formula & space group & system & experiment & method & remark & result \\
\hline
CaZrGeO5 & C2/c, monoclinic & +1.6% biaxial strain in the (001) plane, other dimensions held & - & r²SCAN+SOC & - & energy relative to the unstrained cell 5.656 meV/atom; mean in-plane stress, positive in tension 4.064 GPa \\
Ca5MgS6 & C2/m, monoclinic & - & - & r2SCAN meta-GGA & - & formation energy -2.33 eV per atom \\
YInS2 & R-3m, rhombohedral & on the lattice of ScInS2 & - & optB88-vdW & without LO-TO splitting & highest zone-center phonon 291 cm⁻¹ \\
rocksalt indium phosphide & Fm-3m, cubic & -0.75% uniaxial strain along [111] & - & GFN1-xTB (tight binding) & - & lowest optical phonon at the zone centre (negative if imaginary) 237.2 cm⁻¹ \\
Ca2RuH6 & Fm-3m, cubic & - & - & GW (G0W0 from HSE06) & - & calculated band gap 4.49 eV \\
CuLi & Pm-3m, cubic & - & - & DFT-LDA & - & volume 11.3 Å³ per atom \\
germanium disulfide & P3_121, trigonal & +1.5% biaxial strain in the (0001) plane, other dimensions held & unstrained GeS2 (phase not stated): band gap = 3.4 eV & HSE06 hybrid DFT & - & calculated band gap 3.02 eV \\
GaB2Sb3 & P3m1 & - & - & TASK & - & calculated band gap 0.20 eV \\
ScRhAg2 & I4/mmm, tetragonal & - & - & HSE06 hybrid DFT & - & density of states within about 0.2 eV of the Fermi level 0.312 states/eV per atom; mean Fermi velocity 6.186 10⁵ m/s \\
Ba4AsCl5 & Immm & - & - & r2SCAN meta-GGA & - & electron effective mass 0.52 electron masses \\
infinite-layer SrCuO2 & P4/mmm, tetragonal & - & - & r2SCAN meta-GGA & - & resistivity from phonons at 300 K (in the basal plane) 7.209 μΩ cm; resistivity from phonons at 300 K (along c) 838.9 μΩ cm; electron-phonon coupling constant λ 0.151; electrons' mean free path at 300 K 20.48 nm \\
CsBeBrCl2 & Cc, monoclinic & -2.4% uniaxial strain along [100] & - & HSE06 hybrid DFT & - & calculated smallest direct gap 6.454 eV \\
Au2SnInSb & P3m1, trigonal & - & - & DFT (PBEsol) & - & density of states within about 0.2 eV of the Fermi level 0.437 states/eV per atom; shear modulus (Hill average) 6.57 GPa; Young's modulus (Hill average) 19.15 GPa; elastic constant C11 82.66 GPa; elastic constant C12 69.38 GPa; elastic constant C13 71.13 GPa \\
LaLuH4 & P4/nmm, tetragonal & 2 + 2 superlattice & - & DFT (PBEsol) & - & calculated band gap 0.00 eV \\
Tl4GeSb2Te & I-42m & - & - & r2SCAN meta-GGA & without LO-TO splitting & highest zone-center phonon 197 cm⁻¹ \\
SnSiO4 & Cmmm & +4.5% shear strain between [001] and [010] & - & GLLB-SC & - & calculated band gap 4.57 eV \\